Simulation summary

| compound | case | functional | total energy with respect to the R3̄m structure [meV/atom] |
|---|---|---|---|
| 4H hexagonal Ag | relaxed from P63/mmc | EAM (force field) | -0.06 |